Compound	Symmetry	Theory	Curie temperature TC [K]	T_ord (mean field) [K]	Curie–Weiss temperature [K]	Magnon bandwidth [meV]
NiIr3	I4/mmm	r2SCAN meta-GGA	218	251	251	153